Simulation summary

TaPtS4 [P2/m]
functional: PBE
computed band gap: 0.00 eV